Within r²SCAN+rVV10, K2AuBi in Cmcm is found to have a minimum optical phonon frequency at q = 0 of 24 cm^-1, a highest Γ-point phonon frequency including LO–TO splitting of 160 cm^-1 and a mean infrared-active phonon frequency of 37 cm^-1.

Within r2SCAN meta-GGA, Cs3P11 in R32 is found to have an enthalpy of formation of -0.38 eV/atom.

Within r2SCAN meta-GGA, LuThS2 in R-3m is found to have a magnetization M of 0.00 μB per atom.

Within r²SCAN+rVV10, Rb2(N3)I in P4/mbm is found to have a minimum optical phonon frequency at q = 0 of 53 cm^-1 and a highest Γ-point phonon frequency including LO–TO splitting of 2129 cm^-1.

fluorite-type HgF2 was studied in r2SCAN meta-GGA, where its D_calc equals 9.26 g/cm³ and its decomposition energy ΔEd (compound minus competing phases) equals -226 meV per atom.

Within PBEsol, for the best-conducting or the mean polarisation, BaGe3 in P63/mmc (wavelength: 633, thickness: 10) is found to have a lowest plasmon energy (best-conducting or mean polarization) of 11.83 eV.

AuSnSe in P213 was studied in r2SCAN meta-GGA, where its D_calc equals 9.20 g/cm³, its energy of cohesion equals 3.34 eV/atom and its electronic DOS g(EF) equals 0.235 per eV per atom.

Within r2SCAN meta-GGA, Cs3ZnGaO4 in P212121 is found to have a cell volume per atom of 21.2 Å3/atom.

Within r²SCAN+rVV10, demicheleite-(Br) (BiSBr) in Pnma is found to have a calculated Kane energy EP of the lowest direct interband transition of 0.98 eV and a calculated energy of the absorption threshold above the fundamental gap of 0.09 eV.

Within r²SCAN, from the Fermi surface, TlCu2S2 in I4/mmm is found to have a mean plasma energy ħω_p of 2.91 eV.

K2SnTe5 in I4/mcm (temperature: 300) was studied in Boltzmann equation in PET-MAD, on a structure that the potential relaxed and DFT didn't, where its MLIP-BTE ⟨κ_lat⟩ at 300 K equals 0.65 W/mK, its highest principal lattice thermal conductivity at 300 K from the Peierls–Boltzmann equation with a machine-learned force field equals 1.01 W/mK, its lattice contribution to the thermal conductivity at 300 K, minimized over direction (Boltzmann equation, ML interatomic potential) equals 0.47 W/mK, its highest-to-lowest directional ratio of lattice thermal conductivity κl at 300 K obtained by solving the BTE with a machine learning potential (MLP) equals 2.17, its average lattice thermal conductivity without isotope scattering at 300 K from the Boltzmann transport equation with a machine-learned interatomic potential equals 0.65 W/mK and its MLIP-BTE average phonon linewidth normalized by frequency at 300 K equals 3.6 %.

Within r2SCAN meta-GGA, SrNiSn2 in Cmcm is found to have an enthalpy of formation of -0.52 eV/atom.

Lu4ReTe2 in I4/mcm (wavelength: 633, thickness: 10) was studied in r²SCAN+rVV10, from the optical spectrum, where its free-carrier plasma frequency ωp equals 2.39 eV.

LiLuMgN2 in P3m1 was studied in r2SCAN meta-GGA, where its phonon thermal conductivity κph in the direction where it is highest, from the Boltzmann equation with r2SCAN at 300 K equals 11.29 W/mK, its mean free path above which phonons carry half of the heat at 300 K (Boltzmann transport, r²SCAN) equals 27.4 nm, its direction-averaged phonon thermal conductivity of the isotopically pure crystal at 300 K from the Boltzmann transport equation with r2SCAN equals 8.60 W/mK and its fractional four-phonon contribution to the inverse lifetime of heat-carrying phonons at 300 K from Boltzmann transport theory at the r2SCAN level equals 7 %.

Y2PdSi3 in P6/mmm was studied in r2SCAN meta-GGA, where its cell volume per atom equals 19.4 Å3/atom.

Within r2SCAN meta-GGA, ScOF in I41md is found to have a magnetization M of 0.00 μB per atom.

Within r²SCAN+rVV10, LiGaTeCl2 in Pmn21 is found to have a cell volume per atom of 26.3 Å3/atom.

RbNbS3 in Cmc21 was studied in HSE06 hybrid DFT, where its calculated direct gap Eg^dir equals 0.91 eV.

CaZnP2 in P4/mmm was studied in r²SCAN, from the optical spectrum, where its free-carrier plasma frequency ωp equals 4.63 eV.

Within r2SCAN meta-GGA, LiMgIn in I4mm is found to have an enthalpy of formation of -0.23 eV/atom.

MgTaCO in P4/nmm was studied in r²SCAN+rVV10, where its enthalpy of formation equals -1.73 eV/atom.

Th2Ge in I4/mcm was studied in PBEsol, at 300 K with vibrations, where its PBEsol volume at 300 K including vibrational effects equals 26.91 Å3/atom.

CsKZrF6 in F-43m was studied in r2SCAN meta-GGA, where its magnetization M equals 0.00 μB per atom.

Within r²SCAN+rVV10, Rb2Pb2O3 in I213 is found to have an enthalpy of formation of -1.43 eV/atom.